Computed values

## 4H-SiC (space group #186), nitrogen–sulfur defect pair (N_{C}–S_{C}), 4H polytype, charge 0, spin 1/2, on the hexagonal site of C and the quasi-cubic site of C, about Cs symmetry, nucleus: S with 4 Si at 2.15 to 2.46 Å, part of the defect, 2.33 Å from the atom with the most spin
DD-PBE0 on HSE06 geometries results
remark: probably depends on the cell's size
³³S quadrupolar coupling constant C_Q: 7.72 MHz
Voronoi spin population of the atom: 0.020 electrons